When MgTiO3(01-12) on Sr3P2O8(01-12) is calculated with r2SCAN+rVV10, the work of interfacial separation is 0.862 J/m², the shortest interfacial contact distance is 1.98 Å and the dipole potential step across the interface is 0.947 eV.